Computed values

- amorphous In-Ga oxide (In:Ga = 1:5), O atom (bonded to 1 In and 2 Ga; 3.08 Å from the defect) at an O vacancy with two H 4.2 and 7.2 Å away (charge +2; as one H on metal and a hydroxyl; the missing O was bonded to 3 Ga; the metals nearest to the vacant site are Ga at 1.9 Å, Ga at 2.2 Å, Ga at 2.3 Å, Ga at 3.0 Å and Ga at 3.0 Å): r²SCAN (remark: not checked against measurements; a learned potential made the glass; without the cell's charged background, about 0.2 eV higher per unit of positive charge; with the core hole its sign may differ) initial-state chemical shift of the O 1s binding energy from its mean in the defect-free film 0.21 eV, defect-induced initial-state shift in the O 1s binding energy of the same atom -0.13 eV